{"compound": "Zn2TiON2", "space_group": "Cmc21, No. 36", "method": "r2SCAN + SOC", "hole-band spin splitting [meV]": 15, "conduction-band spin splitting [meV]": 0.00}
{"compound": "CeZnAsN", "space_group": "R-3m, No. 166", "method": "r2SCAN + SOC", "hole-band spin splitting [meV]": 0.00, "VB spin-splitting coefficient α [eV Å]": 0.00, "conduction-band spin splitting [meV]": 0.00, "k-linear conduction-band spin-splitting coefficient [eV Å]": 0.00}
{"compound": "Cs2ZrAg2Po4", "space_group": "C222, No. 21", "method": "r2SCAN + SOC", "hole-band spin splitting [meV]": 46, "VB spin-splitting coefficient α [eV Å]": 0.44, "conduction-band spin splitting [meV]": 13, "k-linear conduction-band spin-splitting coefficient [eV Å]": 0.34}
{"compound": "Ba4ScWReO12", "space_group": "R3m, No. 160", "method": "r2SCAN + SOC", "hole-band spin splitting [meV]": 0.00, "conduction-band spin splitting [meV]": 19, "k-linear conduction-band spin-splitting coefficient [eV Å]": 0.09}